| crystal | symmetry | system | theory | remark | result |
|---|---|---|---|---|---|
| InAl2As3 | #9 | Ti_Al defect (site 1 of 2), 1 out of 12 | r²SCAN0 | - | calculated gap between filled and empty levels 2.854 eV; net spin moment of the cell 1 μB; largest spin moment on one atom 0.901 μB |
| Rh8FeCo | #65 | - | PBEsol+DMFT | - | calculated band gap 0.00 eV |
| Bi2Sb2STe5 | #8 | neutral S_Sb defect (site 2 of 2), 30-atom supercell, elemental reference states | rev-vdW-DF2 | - | defect formation energy 1.33 eV |
| ScZr2Fe | #62 | W_Sc defect, W doping level: 12.5% | PBEsol | - | density of states within about 0.4 eV of the Fermi level 1.111 states/eV per atom |
| tugtupite (Na4BeAlSi4O12Cl) | - | neutral V_Si defect, calculated in a cell of 46 atoms | r2SCAN | - | net spin moment of the cell 4 μB; largest spin moment on one atom 1.003 μB |
| Cs3Rb2AuSb2 | R-3m | - | PBEsol | - | mean electron mass 0.19 electron masses |
| Ti4Rh2Pt2Cu3AgAl4 | #121 | - | r2SCAN | - | density 8.608 g/cm³; mean distance to the nearest neighbour 2.633 Å; lattice constant a 6.129 Å; lattice constant c 12.26 Å; mean distance from Cu to its 8 nearest neighbours 2.641 Å; mean distance from Ag to its 8 nearest neighbours 2.694 Å |
| Y2MnS4 | Cmc21 | - | HSE06 | not the ground state | calculated widest gap near the Fermi level 1.531 eV; calculated gap between filled and empty levels 1.531 eV; largest spin moment on one atom 4.546 μB |
| Ti10BC5Si4 | #10 | - | PBEsol | - | volume 12.3 Å³ per atom |
| Sr5Bi2O2 | #123 | - | HSE06 | - | calculated band gap 1.20 eV |
| NbW | #65 | - | PBEsol | - | volume 16.4 Å³ per atom |
| Hf3Ta4C7 | #12 | neutral Ta_Hf defect (site 2 of 2), calculated in a cell of 42 atoms | HSE06 | - | density of states within about 0.4 eV of the Fermi level 0.210 states/eV per atom |
| Cu7In6 | #166 | Zn_In defect (16-fold site), 1 out of 24 | PET-OMAD-S (machine-learned potential) | - | substitution energy -0.30 eV |
| CaAu2In2 | - | (100) thin film, slab thickness of about 9 Å, indexed in the ordered cell, In atoms nearest the surface replaced with Sn | PBEsol | - | density of states within about 0.2 eV of the Fermi level 0.584 states/eV per atom |
| fct CoPt | - | Ga_Pt defect, 1 out of 16 | r2SCAN | - | density of states within about 0.4 eV of the Fermi level 0.800 states/eV per atom; spin polarisation near the Fermi level -64.76 %; net spin moment of the cell 38.44 μB; largest spin moment on one atom 2.185 μB |
| WCuAl (0001) | #151 | 10.6 Å thick | LDA | - | calculated band gap 0.00 eV |
| WAu9Sn2 | R3 | far pair | PBEsol | - | density of states within about 0.4 eV of the Fermi level 0.476 states/eV per atom |
| TaRh2 | Cmcm | - | vdW-DF2 | - | density of states within about 0.2 eV of the Fermi level 0.670 states/eV per atom |
| RbCrC2O6 | #148 | B_C defect, 1 out of 8 | r²SCAN+rVV10 | - | calculated widest gap near the Fermi level 2.279 eV; calculated gap between filled and empty levels 0.316 eV |
| Ga4PAs3 | #8 | neutral As_Ga defect (site 1 of 8), 32-atom supercell, elemental reference states | HSE06 | doubtful: it includes the strain energy of another functional's geometry | defect formation energy 2.67 eV |
| Ga2SiTe | I-42d | P substituting for Si, 1 in 8 | r2SCAN | - | substitution energy -0.04 eV |
| Sc3BiS6 (010) | #11 | 3.8 Å thick | TM | doubtful: it includes the strain energy of another functional's geometry | surface energy 0.51 J/m² |
| hexagonal Pd2Si | - | - | MS-PBEl | - | density of states within about 0.4 eV of the Fermi level 0.212 states/eV per atom |
| Chevrel phase CeMo6S8 | - | Nb_Mo defect, 1 out of 12 | SevenNet-l3i5 (machine-learned potential) | - | substitution energy -0.75 eV |
| Ag2MnCr2S6 (010) | #12 | 15.4 Å thick | PET-OMat-S (machine-learned potential) | - | surface energy 0.49 J/m² |
| HBiSe2O6 | - | neutral V_O defect (site 5 of 6) in a sheet, 30-atom supercell, elemental reference states | r2SCAN | - | defect formation energy 2.32 eV |
| In2Al2N3As | #6 | neutral V_Al defect (site 3 of 4), 32-atom supercell, elemental reference states | MACE-MPA-0 (machine-learned potential) | - | defect formation energy 6.21 eV |
| quadruple perovskite YFe4Cu3O12 | #204 | neutral V_Fe defect, 40-atom supercell, elemental reference states | PBEsol | doubtful | defect formation energy 3.50 eV |
| In3Ga2Al3As8 | #16 | Sn_In defect (site 2 of 3), 1 out of 6 | PBEsol | - | substitution energy 0.89 eV |
| HfPd2Cu | I4/mmm | - | PBEsol | - | volume 15.0 Å³ per atom |
| Hf2Ni3Cu4 | #12 | Zr_Hf defect, 1 out of 8 | PBEsol | - | substitution energy 0.05 eV |
| Sc5Pt4Ga (110) | #123 | 4.6 Å thick | r2SCAN | - | density of states within about 0.2 eV of the Fermi level 0.788 states/eV per atom |